* reaction Ir(acac)2* → Ir(acac)* + acac* on Al/Ir-terminated IrAl(110), acac: acetylacetonate: rev-vdW-DF2 (remark: this method missed its lab check; DFT didn't follow the whole path) activation energy (E$_{a}$) relative to the adsorbed reactant state 1.60 eV
* CH$_{3}$CHCH* → CH$_{3}$CCH* + H* on Ir(111): rev-vdW-DF2 (remark: this method missed its lab check) activation energy (E$_{a}$) relative to the adsorbed reactant state 0.28 eV
* reaction Ti(CH3NCH2)(N(CH3)2)* → Ti(N(CH3)2)* + CH3NCH2* on Al-terminated γ-TiAl(110): rev-vdW-DF2 (remark: this method missed its lab check) activation energy (E$_{a}$) relative to the adsorbed reactant state 1.75 eV
* CH$_{3}$CCH* dissociation to CH$_{2}$CCH* + H* over ε-TaN(10$\bar{1}$1) with N termination: optB88-vdW//rev-vdW-DF2 (remark: the same calculation in rev-vdW-DF2 missed its lab check) activation energy (E$_{a}$) relative to the adsorbed reactant state 0.49 eV, energy of the activated complex relative to the reactant in the gas phase -3.00 eV